First-principles data

crystal	case	theory	remark	result
GaSb (gallium antimonide)	Co<sub>Ga</sub> center	HSE06	-	minimum Co–Sb interatomic distance in charge state 0 2.57 Å; off-center displacement of Co (charge state 0) 0.06 Å; minimum Co–Sb interatomic distance in charge state -1 2.58 Å; off-center displacement of Co (charge state -1) 0.07 Å
InSb (indium antimonide)	Co<sub>In</sub> center	DD-RSH-CAM	this charge state isn't settled	minimum Co–Sb interatomic distance in charge state -1 2.70 Å; off-center displacement of Co (charge state -1) 0.07 Å